First-principles data

Calculations on ScZrNi2Sn2 [R3m] with DFT (r2SCAN) (remark: metallic, and in good metals electrons carry most of the heat) yield a B/G ratio of 1.97, a longitudinal wave speed c_L of 5.25 km s⁻¹, a S-wave velocity V_S of 2.89 km s⁻¹, an average elastic wave velocity v_m of 3.22 km s⁻¹, a Debye temp. of 358 K and a glass limit of κ_lat of 0.86 W/mK. Calculations on orthorhombic Ba2Zn3Si [Fmmm, No. 69] with DFT (r2SCAN) (remark: metallic, and in good metals electrons carry most of the heat) yield a B/G ratio of 1.75, a longitudinal wave speed c_L of 3.66 km s⁻¹, a S-wave velocity V_S of 2.08 km s⁻¹, an average elastic wave velocity v_m of 2.31 km s⁻¹, a Debye temp. of 228 K and a glass limit of κ_lat of 0.48 W/mK. Calculations on rhombohedral CaZrO3 [R3c, No. 161] with DFT (r2SCAN) yield a B/G ratio of 2.00, a longitudinal wave speed c_L of 7.60 km s⁻¹, a S-wave velocity V_S of 4.17 km s⁻¹, an average elastic wave velocity v_m of 4.64 km s⁻¹, a Debye temp. of 584 K and a glass limit of κ_lat of 1.6 W/mK. With DFT (r2SCAN), we obtain for hexagonal SrInSn [P63/mmc, No. 194] (remark: metallic, and in good metals electrons carry most of the heat) a B/G ratio of 1.54, a longitudinal wave speed c_L of 3.54 km s⁻¹, a S-wave velocity V_S of 2.09 km s⁻¹, an average elastic wave velocity v_m of 2.31 km s⁻¹, a Debye temp. of 218 K and a glass limit of κ_lat of 0.43 W/mK. Calculations on orthorhombic Sc4Rh3Au [Pmmm, No. 47] with DFT (r2SCAN) (remark: metallic, and in good metals electrons carry most of the heat) yield a B/G ratio of 3.52, a longitudinal wave speed c_L of 4.84 km s⁻¹, a S-wave velocity V_S of 2.20 km s⁻¹, an average elastic wave velocity v_m of 2.48 km s⁻¹, a Debye temp. of 285 K and a glass limit of κ_lat of 0.77 W/mK. With DFT (r2SCAN), we obtain for Fe3Co4Ge [P4/mmm] (remark: metallic, and in good metals electrons carry most of the heat) a B/G ratio of 1.81, a longitudinal wave speed c_L of 6.38 km s⁻¹, a S-wave velocity V_S of 3.60 km s⁻¹, an average elastic wave velocity v_m of 4.00 km s⁻¹, a Debye temp. of 527 K and a glass limit of κ_lat of 1.5 W/mK. Calculations on double perovskite Ca3TeO6 with DFT (r2SCAN) yield a B/G ratio of 1.83, a longitudinal wave speed c_L of 7.03 km s⁻¹, a S-wave velocity V_S of 3.95 km s⁻¹, an average elastic wave velocity v_m of 4.40 km s⁻¹, a Debye temp. of 557 K and a glass limit of κ_lat of 1.5 W/mK. With DFT (r2SCAN), we obtain for tetragonal BaZnPF [P4/nmm, No. 129] a B/G ratio of 1.76, a longitudinal wave speed c_L of 4.53 km s⁻¹, a S-wave velocity V_S of 2.58 km s⁻¹, an average elastic wave velocity v_m of 2.86 km s⁻¹, a Debye temp. of 312 K and a glass limit of κ_lat of 0.72 W/mK. With DFT (r2SCAN), we obtain for KCu4As2 [R-3m] (remark: metallic, and in good metals electrons carry most of the heat) a B/G ratio of 2.77, a longitudinal wave speed c_L of 3.93 km s⁻¹, a S-wave velocity V_S of 1.94 km s⁻¹, an average elastic wave velocity v_m of 2.18 km s⁻¹, a Debye temp. of 248 K and a glass limit of κ_lat of 0.64 W/mK. With r2SCAN+rVV10, we obtain for orthorhombic TlBr a B/G ratio of 2.68, a longitudinal wave speed c_L of 2.16 km s⁻¹, a S-wave velocity V_S of 1.08 km s⁻¹, an average elastic wave velocity v_m of 1.21 km s⁻¹, a Debye temp. of 113 K and a glass limit of κ_lat of 0.23 W/mK. When TlBr (CsCl type, Pm-3m) is measured, the longitudinal speed of sound is 2.142 km/s (single crystal, 298 K, Hill average of single-crystal constants, ultrasonic pulse) and the transverse speed of sound is 1.096 km/s (single crystal, 298 K, Hill average of single-crystal constants, ultrasonic pulse). When TlBr (Pm-3m) is measured, the Debye temperature is 114 K (from elastic constants). Calculations on VO2F [Pnma] with r2SCAN+rVV10 yield a B/G ratio of 1.21, a longitudinal wave speed c_L of 4.68 km s⁻¹, a S-wave velocity V_S of 2.93 km s⁻¹, an average elastic wave velocity v_m of 3.23 km s⁻¹, a Debye temp. of 423 K and a glass limit of κ_lat of 1.1 W/mK. With DFT (r2SCAN), we obtain for cubic FeRuIrGa [F-43m, No. 216] (remark: metallic, and in good metals electrons carry most of the heat) a B/G ratio of 2.06, a longitudinal wave speed c_L of 5.62 km s⁻¹, a S-wave velocity V_S of 3.05 km s⁻¹, an average elastic wave velocity v_m of 3.41 km s⁻¹, a Debye temp. of 427 K and a glass limit of κ_lat of 1.2 W/mK.